Calculated properties

| Formula | Space group | System | Theory | Near-Fermi-level density of states (DOS, window half-width ≈ 0.4 eV) [states/eV per atom] |
|---|---|---|---|---|
| Al<sub>8</sub>C<sub>3</sub>N<sub>4</sub> | R-3m, No. 166 | Se<sub>C</sub> defect (4-fold site), substitution level 1/12 | HSE06 hybrid DFT | 0.047 |
| Ta<sub>2</sub>Ru<sub>3</sub>Pd<sub>3</sub> | Pmmm, No. 47 | In<sub>Pd</sub> defect (next to 2 Pd, 6 Ru and 4 Ta), substitution level 1/12 | DFT (PBEsol) | 0.682 |
| ordered Sn<sub>0.125</sub>Ge<sub>0.875</sub> | Imm2, No. 44 | Al<sub>Ge</sub> defect (site 7 of 7), substitution level 1/28 | HSE06 hybrid DFT | 0.105 |
| ordered Hf<sub>0.5</sub>Zr<sub>0.5</sub>Au | P4mm, No. 99 | - | vdW-DF3-opt2 | 0.515 |